Calculated properties

compound & symmetry & system & method & remark & result \\
\hline
β-Si$_3$N$_4$ & #176 & O substituting for N, charge -2, spin 1/2, on the N site with 3 Si at a mean 1.74 Å, about C1 symmetry, nucleus: N with 3 Si at 1.71 to 1.82 Å, 4.45 Å from the atom with the most spin & HSE06 & this charge is never the stable one & isotropic hyperfine parameter A$_{iso}$ of ¹⁴N 25.4 MHz; nitrogen-14 anisotropic hyperfine parameter (A∥ − a)/2 2.11 MHz; C$_Q$(¹⁴N) -2.07 MHz; EFG asymmetry parameter η 0.05; net spin within the atom's Voronoi cell 0.048 electrons; s-projected spin magnetization within the atom's PAW sphere 0.008 electrons \\
α-AlF$_3$ & #167 & Fe substituting for Al & DD-RSH-CAM & this method missed its lab check on levels & PL band width W(300 K) for hole capture by the -1 state 0.91 eV \\